ZrMg2O4 (space group Pbam, no. 55); SevenNet-l3i5 (machine-learned potential); lowest q = 0 optical phonon frequency ν_opt (minus sign if imaginary): -74.13 1/cm
SnZnCu2Se4 (space group I-42m, no. 121); HISS; calculated band gap Eg: 1.0 eV; vs measured: SnZnCu2Se4 (kesterite): band gap 1.0 eV (direct)
SnAlCuTe4 (space group I-4, no. 82); DD-RSH-CAM; calculated band gap Eg: 1.0 eV
HfZnN2 (space group P3m1, no. 156); DD-r2SCANH; calculated direct gap Eg,dir: 3.910 eV
gamma-H2CdO2, biaxially strained by +2% in the (001) plane; r2SCAN meta-GGA; lowest q = 0 optical phonon frequency ν_opt (minus sign if imaginary): 69.88 1/cm; mean electronic dielectric constant ε∞: 3.208; zero-frequency electronic refractive index (directional average): 1.791; vs measured: unstrained H2CdO2 (P-3m1): refractive index 1.802 (at 589 nm, middle principal value)
GaAlIn4P2As4 (space group Cm, no. 8); PBEsol+D3 (remark: doubtful: it includes the strain energy of another functional's geometry); excess enthalpy over a mechanical mixture of P3m1 In2AlPAs2 and P3m1 In2GaPAs2: 0.748 meV per atom
Sn5SSe2Te2 (space group R3m); HISS (remark: doubtful: this method may have relaxed the cell to another structure than the given one); calculated band gap Eg: 0.5 eV
Hf2N2Se (space group P-3m1, no. 164); DFT-LDA; low-frequency dielectric constant: 23
Mg2Hg4Se5Te (space group P3m1); r2SCAN meta-GGA; lowest q = 0 optical phonon frequency ν_opt (minus sign if imaginary): 15.67 1/cm
In2NiPd (space group Fm-3m, no. 225); HSE12s; average DOS within approximately ±0.2 eV of the Fermi level: 0.279 states/eV per atom; avg. Fermi velocity vF: 12.37 10⁵ m/s
ordered Ga0.4Al0.6As (space group R3m, no. 160); SG4; conduction-band effective mass: 0.07 m0
TiAu2Sn (space group P4/mmm); DFT (PBEsol); average DOS within approximately ±0.2 eV of the Fermi level: 0.679 states/eV per atom; avg. Fermi velocity vF: 3.875 10⁵ m/s; shear modulus (VRH average): 42.96 GPa; VRH Young's modulus: 116.9 GPa; second-order elastic constant C11: 186.8 GPa; second-order elastic constant C12: 112.1 GPa
Cu3Pd (space group Cmcm, no. 63), constrained to the PdZn3 lattice; r2SCAN meta-GGA; average DOS within approximately ±0.2 eV of the Fermi level: 0.335 states/eV per atom
InAu2 (space group I4/mmm, no. 139); HSE12+SOC; calculated band gap Eg: 0.0 eV
Sc4As3Se (space group Cmmm); HSE06 hybrid DFT; calculated band gap Eg: 0.0 eV
PbPdF6 (space group R-3, no. 148), biaxially strained by -1% in the (0001) plane; HSE12s+SOC (remark: doubtful: it relaxed to a cell whose proportions differ from the given one's by over 8%; without LO-TO splitting); highest optical phonon frequency at Γ: 595 1/cm
Ti2HfC3 (space group P3m1, no. 156); DFT (PBEsol) (remark: doubtful: the gap is so narrow that the bands may be inverted); direction-averaged hole mass mh (harmonic mean): 0.868 m0
B19 IrW, biaxially strained by +1.6% in the (001) plane; HSE06 hybrid DFT; lowest q = 0 optical phonon frequency ν_opt (minus sign if imaginary): 36.83 1/cm
GeO2 (space group I-4m2, no. 119); r2SCAN+D3(BJ)-ATM; calculated band gap Eg: 4.5 eV; vs measured: GeO2 (rutile, P42/mnm): band gap 4.68 eV
HfTa2CN2 (space group Immm); LDA (VWN); average DOS within approximately ±0.2 eV of the Fermi level: 0.312 states/eV per atom
Zn2AgBa (space group R-3m, no. 166); HSE06 hybrid DFT; calculated band gap Eg: 0.0 eV
Cd4SSeTe2 (space group R3m, no. 160); DFT-LDA (remark: doubtful: the gap is so narrow that the bands may be crossed or inverted); calculated direct gap Eg,dir: 0.057 eV
PdFrH2 (space group Cmcm, no. 63); PET-MAD-S 1.6 (machine-learned potential) (remark: doubtful: it relaxed to a cell whose proportions differ from the given one's by over 8%); ΔEf: -0.3 eV per atom
Al3InSb2As2 (space group P3m1, no. 156); PET-MAD-S 1.6 (machine-learned potential); average volume per atom: 27 Å3/atom